Simulation summary

We ran r2SCAN on r2SCAN+rVV10 geometries on a freestanding AlN thin film with (0001) orientation and 7 cation layers derived from the wurtzite structure (P63mc) (2×2 cell, with 3 × (OH⁻ added on the positive face and H⁺ added on the negative face), doped with 1 La for Al per 33 Å² cell, dopants in the middle layers) (remark: not checked against measurements; sensitive to the arrangement of H; its sign can depend on which middle layer the dopants took) and found that its dopant-induced shift in the vacuum-level step ΔE_vac (P+ surface minus P− surface) is -0.24 eV.
When InN in P63mc (wurtzite structure, in shear on (0001) along [1-100], other stresses relaxed) is calculated with PBEsol, the true (Cauchy) shear stress when sheared by 21% is 8.28 GPa, the true (Cauchy) shear stress when sheared by 24.5% is 9.06 GPa, the true (Cauchy) shear stress when sheared by 28% is 9.63 GPa, the true (Cauchy) shear stress when sheared by 31.5% is 9.97 GPa, the true (Cauchy) shear stress when sheared by 35% is 9.99 GPa and the true (Cauchy) shear stress when sheared by 36.8% is 9.88 GPa.
When the reaction BH3* → BH2* + H* on Ru(10-15) precovered with 2.4 Me-amd per nm² (1.69 nm² cell, Me-amd: N,N'-dimethylacetamidinate) is calculated with RPBE//rev-vdW-DF2 (remark: not checked against measurements), the reaction energy E_rxn, non-interacting separate adsorbates is -0.01 eV.
We ran rev-vdW-DF2 on r2SCAN+rVV10 geometries on the reaction Ge-O + HBr → Ge-Br + H-O of one molecule with one Ge-O bond in amorphous GeO₂ network (lowest found in a search over such bonds) (remark: the same calculation in r2SCAN+rVV10 missed its lab check on reaction energies; a learned potential made the glass; the attacked bond doesn't fully break) and found that its reaction energy ΔE referenced to the isolated molecule and the bare glass, negative if favorable is -1.05 eV.